{"compound": "In1 S1 Sb1 Se1 Te1", "space_group": "Pm, No. 6", "method": "SCAN+rVV10", "V/N [Å^3/atom]": 30.6}